compound, symmetry, case, functional, remark, result
"a-InGaZnO4 (low density, 5.53 g/cc)", -, "O atom (bonded to 1 In, 1 Ga and 1 Zn; 3.56 Å from the defect) at an O vacancy (charge +2; the missing O was bonded to 1 In, 1 Ga and 1 Zn; nearest metals Ga at 1.8 Å, Zn at 1.8 Å, In at 2.2 Å, Zn at 2.8 Å and Zn at 3.3 Å)", DFT-r2SCAN, such values missed their lab check; a learned potential made the glass, quadrupole coupling C_Q of ¹⁷O 5.05 MHz; field-gradient asymmetry η 0.12
W at the Rh(111)/β-Si3N4(0001) coincidence interface, -, "solute occupying an Rh site 0.8 Å from the interface plane, one per 1.56 nm², surface cells matched 25:3, rotated by 30°, Si3N4 strained 2% and 2%", DFT-r2SCAN, "not checked against measurements; an idealized interface, with no sites tried inside the Si3N4", segregation energy from a substitutional site in bulk Rh (negative if bound) -0.09 eV
adsorbed NH3 on Ru(0001), -, -, r²SCAN+rVV10//rev-vdW-DF2, the same calculation in rev-vdW-DF2 missed its lab check on binding energies, harmonic free energy of adsorption at 10 Pa (200 °C) -0.17 eV; harmonic free energy of adsorption at 10 Pa (300 °C) 0.04 eV; harmonic free energy of adsorption at 10 Pa (400 °C) 0.26 eV
transition state for the insertion reaction SiHCl3 + SiF2 → SiHCl2SiClF2 in the gas phase, -, on the singlet potential energy surface, ωB97X-D3(BJ), -, magnitude of the imaginary frequency 207 cm-1; total Hirshfeld charge on the first reactant's atoms -0.01 e
a-In–Ga–Zn–O with cation ratio In:Ga:Zn = 1:3:6, -, "In atom (bonded to 5 O; 3.63 Å from the defect) at interstitial H (charge +1; as a hydroxyl; nearest metals Ga at 2.4 Å, Zn at 2.6 Å, Zn at 2.7 Å, Zn at 2.8 Å and Ga at 3.2 Å)", HSE06 on r²SCAN geometries, "such values missed their lab check, which had only other elements; a learned potential made the glass", quadrupole coupling C_Q of ¹¹⁵In 239 MHz
the gas-phase reaction InH2(iPr) → InH2 + iPr, -, -, a collision-limit estimate on CCSD(T)//PBE0-D3(BJ), not checked against measurements, log10 of an upper bound on the high-pressure rate constant in s⁻¹ (200 °C) -7.3; log10 of an upper bound on the high-pressure rate constant in s⁻¹ (300 °C) -2.8; log10 of an upper bound on the high-pressure rate constant in s⁻¹ (400 °C) 0.3
aqueous cleavage of the Si-O bond of Si(OPO(OH)2)(OSiH3)2-OSiH3 (a cluster model of SiO2) by water (helped by H3PO4), -, "microsolvated by 3 extra waters, 1 mol/L etchant, associative route", ωB97M-V/C-PCM//B3LYP-D4, "this method missed its lab check; in ωB97M-V/SMD it lies below a neighboring minimum, so is no barrier from that side", "Gibbs energy of the third transition state relative to the separated reactants (Si-O breaks, 25 °C) 34.3 kJ/mol"
B20 CoSi, P213, Si on Co's site, DFT-PBEsol, not checked against measurements, change in formation energy at a hydrostatic volume change of -1.5% 130 meV; change in formation energy at a hydrostatic volume change of +1.5% -127 meV; change in formation energy at -2% biaxial strain in the (001) plane 194 meV; change in formation energy at +2% biaxial strain in the (001) plane -217 meV; change in formation energy at -1% strain under uniaxial stress along [100] 36 meV; change in formation energy at +1% strain under uniaxial stress along [100] -39 meV
"O-deficient, Al-doped monoclinic Hf0.5Zr0.5O2 (P21/c), 12.5% of cation sites holding Al and 3.12% of O sites empty for charge neutrality", -, "coherent with the (111) plane of the polar phase at -2% biaxial strain, in its own most stable orientation, one SQS supercell (Hf14Zr14Al4O62)", DFT-PBEsol, not checked against measurements; the monoclinic phase is strongly distorted, shortest edge of the pseudocubic cell 5.036 Å; middle edge of the pseudocubic cell 5.100 Å; longest edge of the pseudocubic cell 5.283 Å
a-In–Ga–Zn–O with cation ratio In:Ga:Zn = 1:2:1, -, "Zn atom (bonded to 4 O; 2.47 Å from the defect) at interstitial H (charge +1; as a hydroxyl; nearest metals Zn at 2.5 Å, Zn at 2.5 Å, Zn at 2.5 Å, Ga at 3.2 Å and Ga at 3.2 Å)", LAK on r²SCAN geometries, such values missed their lab check; a learned potential made the glass, quadrupole coupling C_Q of ⁶⁷Zn 24.7 MHz
LaNiGa2, Cmmm, "r2SCAN structure, axes a < c < b", LAK + Boltzmann transport with a constant relaxation time, the same calculation in r2SCAN missed its lab check on Hall coefficients for a constant mean free path; so anisotropic that a polycrystal's value can lie far from the mean, ordinary weak-field Hall coefficient at 295 K (negative if electron-like) (field along a) -0.428 ×10⁻¹⁰ m³/C; ordinary weak-field Hall coefficient at 295 K (negative if electron-like) (field along b) 0.833 ×10⁻¹⁰ m³/C; ordinary weak-field Hall coefficient at 295 K (negative if electron-like) (field along c) 5.40 ×10⁻¹⁰ m³/C; ordinary weak-field Hall coefficient at 295 K (negative if electron-like) (averaged over directions) 1.94 ×10⁻¹⁰ m³/C
the aqueous cleavage of the Ge-O bond of GeH3-OH by HF, -, "3 further explicit waters, etchant at 1 mol/L, associative path", DLPNO-CCSD(T)/CBS//B3LYP-D4 plus ωB97M-V/SMD solvation, this method missed its lab check, "Gibbs energy barrier at 25 °C (largest rise from the reactants or any minimum reached first) 83.9 kJ/mol; log10 of the Eyring rate per bond in s⁻¹ (25 °C, 1 mol/L of etchant) -1.9"
"e + SiCl3(SH) → Cl + SiCl2(SH)+ + 2e (dissociative ionization, gas phase)", -, -, r²SCAN-D4//ωB97X-D3(BJ), not checked against measurements, thermochemical threshold energy at 0 K 11.98 eV
amorphous SiO2 film with Mo(110) top and bottom electrodes and 1.8 × 10¹⁴ cm⁻² of extra oxygen, -, mean line of the regular O atoms 3 to 5.5 Å from the metal in the amorphous SiO2 in a stack, r²SCAN ΔSCF, "one small model of the interface; the stack has a lower, rebuilt form; the oxide's binding energies are probably too high", "core-level O 1s binding energy (from the Fermi level, calibrated to one measured line) 532.41 eV"
alpha-Ga2O3, #167, "H interstitial (H(i)), direction-averaged, q = +1, n_def = 1e20 cm⁻³, carrier-phonon scattering not included", HSE06 (partly with r²SCAN force constants) + T-matrix and Boltzmann transport, the same calculation in r2SCAN missed its lab check on dopants that give free carriers; the defect's scattering is probably a little low, reduction of the lattice thermal conductivity at 300 K 5.7 %; added thermal resistivity at 300 K 4.1 m K/kW
homogeneous gas-phase silylation step TaF5 + Si2Cl6 → Ta(SiCl3)F4 + SiCl3F, -, -, ωB97X-D3(BJ), -, Ta-Si distance (new bond in the first product) 2.61 Å; Ta-Si Mayer bond order (new bond in the first product) 0.89; Hirshfeld charge on the Ta in the first product 0.84 e; Si-F distance (new bond in the second product) 1.58 Å; Si-F Mayer bond order (new bond in the second product) 1.18; Hirshfeld charge on the Si in the second product 0.42 e
anatase TiO2 with 1 Sn for Ti in 8 formula units, -, "(001) film at -2% biaxial strain, space group P-42m", DFT (LDA), not checked against measurements; its symmetry isn't settled, strain energy relative to the stress-free cell 24.1 meV per formula unit; mean in-plane stress (positive if tensile) -5.6 GPa
clean Cu(111) surface, -, "surface Cu atom (bonded to 9 Cu, and to In of the adsorbate; level with the adsorbate-free surface's top heavy atom; one of 3 alike) beside intact adsorbed InMe3, surface coverage 1.14 nm⁻²", PBEsol ΔSCF on r²SCAN+rVV10 geometries, "its lab check passed, but had no case like this; at best metastable, as a reacted form is lower", "core-level Cu 2p3/2 binding energy (from the Fermi level, calibrated to one measured line) 932.63 eV; core-level Cu 2p3/2 binding-energy shift (relative to the substrate's own line) -0.18 eV"
gas-phase dissociation Nb(NtBu)Br2⁺ → NbBr2⁺ + NtBu, -, -, ωB97M-V//ωB97X-D3(BJ), not checked against measurements, dissociation energy at 0 K 5.63 eV
a-In–Ga–Zn–O with cation ratio In:Ga:Zn = 4:1:1, -, "In atom (bonded to 5 O at 2.08 to 2.25 Å), quenched, defect-free, sample ID 2", r²SCAN with semicore states, "such values missed their lab check, which had only other elements; a learned potential made the glass; the sign means little, as η is near 1", quadrupole coupling C_Q of ¹¹⁵In -145 MHz
"process e⁻ + Co(NH2)2 → Co(NH2)⁻ + NH2 (DEA, gas phase)", -, -, CCSD(T)//ωB97X-D3(BJ), not checked against measurements, thermochemical threshold energy at 0 K 2.65 eV
gaseous SnCl3(StBu), -, -, PBE0-D3(BJ), -, shortest Sn-Cl distance (centre to ligand) 2.304 Å; longest Sn-Cl distance (centre to ligand) 2.316 Å; Sn-S distance (centre to ligand) 2.356 Å; intrinsic atomic orbital charge on the central Sn 1.18 e; Bader charge on the central Sn 1.92 e
neutral As atom interacting with a neutral Ag atom in vacuum, -, "lowest state found, positive when the dipole vector (− to +) points toward Ag", scalar-relativistic r²SCAN, the basis may hold a barely bound electron too tightly, dipole moment (0.35 Å apart) -0.69 D
isolated slab with 16 metal-atom layers built from bulk P21/c ZrO2 in the (-101) orientation, -, clean slab, r²SCAN on r²SCAN+rVV10 geometries, not checked against measurements, surface energy (mean of both faces) 1.46 J/m²; energy relative to the bulk monoclinic (P21/c) phase 201.8 meV per cation; magnitude of the difference between its faces' vacuum levels 0.00 eV
the gas-phase ion-pair formation e⁻ + MoOF4 → MoF4⁺ + O⁻ + e⁻, -, -, CCSD(T)//ωB97X-D3(BJ), not checked against measurements; some of this molecule's thresholds have a large triples correction, thermochemical threshold energy at 0 K 14.14 eV
a-In–Ga–Zn–O with cation ratio In:Ga:Zn = 2:1:1, -, "In atom (with a share of the trapped electrons; neighbours O at 2.06, 2.08 and 2.18 Å; nearest metal In at 2.81 Å; 1.26 Å from the defect) at an O vacancy (charge 0; the missing O was bonded to 2 In and 2 Zn; nearest metals In at 1.3 Å, In at 1.8 Å, Zn at 2.3 Å, Zn at 2.7 Å and Ga at 3.5 Å)", r²SCAN ΔSCF, not checked against measurements; a learned potential made the glass; includes a lasting rearrangement of the glass, core-level In 3d binding-energy shift (relative to its element's mean in the defect-free film) -0.24 eV
a vacancy of In in free-standing monolayer InSe, -, -, DFT-HSE06, "such sites, shapes and spins missed their lab check", net spin moment (charge +2) 1 μB; net spin moment (charge +1) 0.0 μB; net spin moment (charge 0) 1 μB; net spin moment (charge -1) 0.0 μB
wurtzite AlN, P63mc, "Ge on Al's site, net spin 1 μB at charge 0 and 0 μB at charge -1", HISS, one charge is never the lowest (negative U); one vibration describes it poorly; such values missed their lab check, "Huang Rhys factor (charge 0, from the geometry of charge -1) 32; effective phonon energy (charge 0, along the 0/-1 configuration coordinate) 42 meV; Huang Rhys factor (charge -1, from the geometry of charge 0) 34; effective phonon energy (charge -1, along the 0/-1 configuration coordinate) 57 meV; emission width at 0 K (hole capture at charge -1) 0.52 eV"
the gas-phase abstraction AlH(CH3)2 + CH3 → AlH(CH2)(CH3) + CH4, -, -, PW6B95-D3(BJ)//ωB97X-D3(BJ), the same calculation in ωB97M-V missed its lab check on activation energies, "activation enthalpy at 298 K (from separated reactants, doublet path) 34.8 kJ/mol"
isolated slab with 6 metal-atom layers built from bulk P21/c Hf0.5Zr0.5O2 in the (-111) orientation, -, "alternating Hf and Zr planes, bare surfaces", one-shot HSE06 on r²SCAN+rVV10 orbitals and geometries, not checked against measurements; the k-mesh can miss a band edge, "electron affinity (from the bulk band edge, mean of both faces) 2.50 eV"
Cl_O substitutional defect in an Ru(0001)/amorphous Al2O3/Ru(0001) metal-insulator-metal stack, -, "interface #1, 2.0 Å from the electrode's outermost atomic layer, first shell of 2 Al and 1 Ru, 10.5×10¹³/cm²", DFT-PBEsol, one site in one model; the defect moves or rebonds away from this site, number of Bader electrons that the electrode gains from the defect 0.62; Bader charge of the Cl atom -0.48 e
ScCu4In, F-43m, r2SCAN structure, HSE06 + Boltzmann transport with a constant mean free path, not checked against measurements, "transverse orbital magnetoresistance Δρ/ρ (averaged over three axes, with field times mean free path at 100 T nm) 3.8 %; transverse orbital magnetoresistance Δρ/ρ (averaged over three axes, with field times mean free path at 1000 T nm) 210 %; longitudinal orbital magnetoresistance Δρ/ρ (averaged over three axes, with field times mean free path at 100 T nm) 0.29 %; longitudinal orbital magnetoresistance Δρ/ρ (averaged over three axes, with field times mean free path at 1000 T nm) 3.7 %"